Simulation summary

* AgCdVO4 (space group Pnma), -2.4% uniaxial strain along [001]: SevenNet-0 (machine-learned potential) E(ε) − E(0) 1.659 meV per atom, stress along the uniaxial loading direction (positive for tension) -1.548 GPa
* hexagonal WMo3Se2Te6 (space group P-6m2), shear strain of +1.12% between the [11-20] and [1-100] directions: rev-vdW-DF2 E(ε) − E(0) 0.507 meV per atom, shearing stress 0.606 GPa